formula & symmetry & case & functional & remark & result \\
\hline
As3 In4 P1 & P-43m, cubic & - & r2SCAN meta-GGA & without LO-TO splitting & top optical phonon 297 cm-1 \\
Cu2 Hg1 Se4 Si1 & I-4, tetragonal & - & PET-OMat-S (machine-learned potential) & - & bulk modulus 57 GPa \\
Ge1 O8 Si3 & Cmmm, orthorhombic & -3% biaxial strain in the (010) plane & DFT (PBE) & - & energy relative to the unstrained cell 38.87 meV/atom; mean in-plane stress, positive in tension -26.20 GPa \\
intermetallic LiCu3 & I4/mmm, tetragonal & -0.5% biaxial strain in the (110) plane & DFT (PBE) & - & strain normal to the (110) plane 0.389 % \\
tin zinc oxide (SnZnO2) & Cm, monoclinic & - & r²SCAN+D3(BJ) & doubtful: it includes the strain energy of another functional's geometry & energy of formation -1.5 eV/atom \\
Hf3TiO8 & P2/m & at 3 GPa & DFT (PBE) & - & calculated smallest direct gap 2.366 eV \\
strontium copper oxide (SrCu2O3) & Cmmm, orthorhombic & - & DFT (PBEsol) & - & density of states within about 0.2 eV of the Fermi level 0.307 states/eV per atom \\
Al3 As2 P1 & P3m1, trigonal & - & DFT-LDA & without LO-TO splitting & top optical phonon 433 cm-1 \\